Simulation summary

* bare TiN(100) vs. a-SiO2, σ(OH) = 4.1 nm⁻², initial uptake of tricarbonyl(trimethylenemethane)ruthenium after the inhibitor 3-hexyne (100 Pa; a full layer wherever it stays), gas-phase precursor at a pressure of 10 Pa: transition-state theory on r²SCAN+rVV10 (no better than guessing on published processes) (remark: this method missed its lab check on sticking probabilities; first steps on ideal surfaces, not a film's selectivity; one patch of a glass that a learned potential made; the limits are for a further step that takes 1 s or no time; the reference surface relaxed to a lower form; the slab has a lower form; this approach missed its lab check on selectivity; uptake on TiN(100) is rough) lower limit of log10(uptake rate on TiN(100) / uptake rate on SiO2) at 150 °C -16.5, lower limit of log10(uptake rate on TiN(100) / uptake rate on SiO2) at 250 °C -15.7, lower limit of log10(uptake rate on TiN(100) / uptake rate on SiO2) at 350 °C -15.0, upper limit of lg(R_TiN(100)/R_SiO2) at T = 150 °C -11.7, upper limit of lg(R_TiN(100)/R_SiO2) at T = 250 °C -8.1, upper limit of lg(R_TiN(100)/R_SiO2) at T = 350 °C -4.9